Simulation summary

compound & case & method & electron affinity [eV] \\
\hline
KZnP & (112̄0)-oriented slab, approximately 8 Å thick, with Rb on the outermost K sites & N12-SX & 1.60 \\